{"compound": "Sr₈AsN₄", "space_group": "C2/m", "method": "r²SCAN+rVV10", "volume [Å³/atom]": 28.5}
{"compound": "Sc₂TiRu₂", "space_group": "Cmmm", "method": "r²SCAN", "volume [Å³/atom]": 18.3}
{"compound": "LiPdIrF6", "space_group": "P-31c", "method": "r²SCAN", "volume [Å³/atom]": 12.0}
{"compound": "Cr₃RhB₃", "space_group": "Cmcm", "method": "r²SCAN", "volume [Å³/atom]": 9.8}
{"compound": "LaNb₂O₆", "space_group": "C2/m", "method": "r²SCAN", "volume [Å³/atom]": 14.2}
{"compound": "C₁₄H₁₄CoN₈O₂", "space_group": "P2₁/c", "method": "r²SCAN+rVV10", "volume [Å³/atom]": 9.5}
{"compound": "ErPtF7", "space_group": "P21/c", "method": "r²SCAN", "volume [Å³/atom]": 13.6}
{"compound": "La₃Mg₂Au₃Sn", "space_group": "Amm2", "method": "r²SCAN", "volume [Å³/atom]": 25.3}
{"compound": "C8H6ClNO2", "space_group": "P212121", "method": "r²SCAN+rVV10", "volume [Å³/atom]": 9.9}
{"compound": "YSc₃Zn₈", "space_group": "P3m1", "method": "r²SCAN", "volume [Å³/atom]": 17.1}
{"compound": "ZrRhPdAl", "space_group": "F4̄3m", "method": "r²SCAN", "volume [Å³/atom]": 16.1}
{"compound": "C15H19NO5", "space_group": "P-1", "method": "r²SCAN+rVV10", "volume [Å³/atom]": 8.5}